DFT (r2SCAN) run on amorphous oxide with a metal composition of In:Ga:Zn = 3:1:2, O atom (bonded to 3 In and 1 Ga; 3.32 Å from the defect) at interstitial H (charge +1; as a hydroxyl; nearest metals Zn at 2.5 Å, In at 2.5 Å, In at 2.8 Å, In at 2.9 Å and Ga at 2.9 Å) (remark: such values missed their lab check; a learned potential made the glass) finished: electric quadrupole coupling constant C_Q of the O-17 nucleus = 3.30 MHz, electric field gradient asymmetry parameter = 0.73
HSE06 on r²SCAN geometries run on amorphous oxide with a metal composition of In:Ga:Zn = 5:1:6, O atom (bonded to 1 In and 3 Zn at 1.94 to 2.13 Å), sample 7, generated by quenching, no defect introduced (remark: such values missed their lab check; a learned potential made the glass) finished: electric quadrupole coupling constant C_Q of the O-17 nucleus = -1.27 MHz
HSE06 on r²SCAN geometries run on amorphous Ga-Zn oxide (Ga:Zn = 1:1), O atom (bonded to 2 Ga and 1 Zn at 1.82 to 2.00 Å), defect-free, quenched sample 7 (remark: such values missed their lab check; a learned potential made the glass; the sign means little, as η is near 1) finished: electric quadrupole coupling constant C_Q of the O-17 nucleus = -4.59 MHz
HSE06 on r²SCAN geometries run on amorphous In-Zn oxide (In:Zn = 2:1), O atom (bonded to 4 In; 3.58 Å from the defect) at an O vacancy with one H 2.5 Å away (charge -1; as H on metal; the missing O was bonded to 4 In; the metals nearest to the vacant site are In at 1.6 Å, In at 1.9 Å, In at 2.4 Å, In at 2.6 Å and Zn at 3.6 Å) (remark: such values missed their lab check; a learned potential made the glass; it may ionize in a larger cell; metals trap two of the electrons, and in HSE06 such forms are almost never as stable as charge +1) finished: electric quadrupole coupling constant C_Q of the O-17 nucleus = -2.93 MHz
LAK on r²SCAN geometries run on amorphous oxide with a metal composition of In:Ga:Zn = 1:2:1, O atom (bonded to 1 In, 2 Ga and 1 Zn; 2.70 Å from the defect) at an O vacancy (charge 0; the missing O was bonded to 1 In, 1 Ga and 1 Zn; nearest metals Ga at 1.7 Å, Zn at 1.7 Å, In at 2.9 Å, Ga at 3.1 Å and Ga at 3.2 Å) (remark: such values missed their lab check; a learned potential made the glass; includes a lasting rearrangement of the glass) finished: electric quadrupole coupling constant C_Q of the O-17 nucleus = 2.43 MHz
DFT (r2SCAN) run on amorphous oxide with a metal composition of In:Ga:Zn = 2:3:1, O atom (bonded to 2 In and 1 Ga at 1.83 to 2.09 Å), sample 5, generated by quenching, no defect introduced (remark: such values missed their lab check; a learned potential made the glass) finished: electric quadrupole coupling constant C_Q of the O-17 nucleus = 5.36 MHz, electric field gradient asymmetry parameter = 0.76
DFT (r2SCAN) run on amorphous oxide with a metal composition of In:Ga:Zn = 1:1:2, O atom (bonded to 3 In and 1 Zn; 3.48 Å from the defect) at an O vacancy holding one H (charge -1; as H on metal; the missing O was bonded to 1 In, 1 Ga and 2 Zn; nearest metals In at 2.0 Å, Zn at 2.0 Å, Zn at 2.1 Å, Ga at 2.2 Å and Zn at 3.4 Å) (remark: such values missed their lab check; a learned potential made the glass; metals trap two of the electrons, and in HSE06 such forms are almost never as stable as charge +1) finished: electric quadrupole coupling constant C_Q of the O-17 nucleus = 1.21 MHz, electric field gradient asymmetry parameter = 0.39
HSE06 on r²SCAN geometries run on amorphous oxide with a metal composition of In:Ga:Zn = 3:1:1, O atom (bonded to 2 In and 1 Ga; 1.84 Å from the defect) at interstitial H (charge +1; as a hydroxyl; nearest metals Zn at 2.3 Å, In at 2.6 Å, In at 2.6 Å, In at 2.6 Å and In at 3.0 Å) (remark: such values missed their lab check; a learned potential made the glass; the structure isn't a minimum in HSE06; includes a lasting rearrangement of the glass) finished: electric quadrupole coupling constant C_Q of the O-17 nucleus = 3.94 MHz
DFT (r2SCAN) run on amorphous indium zinc oxide with an atomic In:Zn ratio of 1:1, O atom (bonded to 4 In; 3.78 Å from the defect) at interstitial H (charge -1; as a hydroxyl; nearest metals In at 2.5 Å, In at 2.7 Å, In at 2.8 Å, In at 2.8 Å and In at 3.1 Å) (remark: such values missed their lab check; a learned potential made the glass; it may ionize in a larger cell; metals trap two of the electrons, and in HSE06 such forms are almost never as stable as charge +1) finished: electric quadrupole coupling constant C_Q of the O-17 nucleus = -3.10 MHz, electric field gradient asymmetry parameter = 0.81
LAK on r²SCAN geometries run on Ga2O3 in the amorphous state, O atom (bonded to 3 Ga; 3.11 Å from the defect) at interstitial H (charge -1; as a hydroxyl; nearest metals Ga at 2.5 Å, Ga at 2.5 Å, Ga at 2.8 Å, Ga at 2.9 Å and Ga at 3.1 Å) (remark: such values missed their lab check; a learned potential made the glass; metals trap two of the electrons) finished: electric quadrupole coupling constant C_Q of the O-17 nucleus = 4.79 MHz
HSE06 on r²SCAN geometries run on amorphous oxide with a metal composition of In:Ga:Zn = 2:1:3, O atom (bonded to 2 In and 2 Zn; to 1 In and 2 Zn without the defect; 2.99 Å from the defect) at an O vacancy (charge 0; the missing O was bonded to 1 In and 3 Zn; nearest metals In at 1.4 Å, Zn at 1.9 Å, Zn at 2.0 Å, Zn at 2.2 Å and Zn at 3.2 Å) (remark: such values missed their lab check; a learned potential made the glass) finished: electric quadrupole coupling constant C_Q of the O-17 nucleus = 4.64 MHz
LAK on r²SCAN geometries run on amorphous indium gallium oxide with an atomic In:Ga ratio of 1:2, O atom (bonded to 2 In and 2 Ga; 2.72 Å from the defect) at interstitial H (charge -1; as H on metal; nearest metals Ga at 1.6 Å, Ga at 1.8 Å, Ga at 2.9 Å, Ga at 3.1 Å and In at 3.2 Å) (remark: such values missed their lab check; a learned potential made the glass; usually not the lowest form at this charge; includes a lasting rearrangement of the glass) finished: electric quadrupole coupling constant C_Q of the O-17 nucleus = 2.83 MHz
DFT (r2SCAN) run on amorphous oxide with a metal composition of In:Ga:Zn = 3:2:1, O atom (bonded to 1 In and 2 Ga; 2.99 Å from the defect) at an O vacancy holding one H (charge -1; as H on metal; the missing O was bonded to 1 In and 2 Ga; nearest metals Ga at 1.8 Å, In at 2.4 Å, Ga at 2.8 Å, In at 3.4 Å and Ga at 3.5 Å) (remark: such values missed their lab check; a learned potential made the glass; it may ionize in a larger cell; metals trap two of the electrons, and in HSE06 such forms are almost never as stable as charge +1) finished: electric quadrupole coupling constant C_Q of the O-17 nucleus = -4.66 MHz, electric field gradient asymmetry parameter = 0.84
HSE06 on r²SCAN geometries run on amorphous oxide with a metal composition of In:Ga:Zn = 1:3:2, O atom (bonded to 3 Ga; 3.16 Å from the defect) at an O vacancy with one H 2.2 Å away (charge -1; as H on metal; the missing O was bonded to 3 Ga; the metals nearest to the vacant site are Ga at 1.6 Å, Ga at 1.6 Å, Ga at 2.5 Å, Ga at 3.2 Å and Ga at 3.3 Å) (remark: such values missed their lab check; a learned potential made the glass; metals trap two of the electrons, and in HSE06 such forms are almost never as stable as charge +1) finished: electric quadrupole coupling constant C_Q of the O-17 nucleus = 4.76 MHz
HSE06 on r²SCAN geometries run on amorphous In-Zn oxide (In:Zn = 1:5), O atom (bonded to 2 In and 2 Zn; 2.73 Å from the defect) at an O vacancy (charge +2; the missing O was bonded to 1 In and 3 Zn; nearest metals Zn at 2.2 Å, In at 2.3 Å, Zn at 2.3 Å, Zn at 2.5 Å and Zn at 3.3 Å) (remark: such values missed their lab check; a learned potential made the glass) finished: electric quadrupole coupling constant C_Q of the O-17 nucleus = 2.96 MHz
HSE06 on r²SCAN geometries run on amorphous In-Ga oxide (In:Ga = 3:1), O atom (bonded to 3 In and 1 Ga at 1.98 to 2.48 Å), defect-free, quenched sample 7 (remark: such values missed their lab check; a learned potential made the glass) finished: electric quadrupole coupling constant C_Q of the O-17 nucleus = -4.41 MHz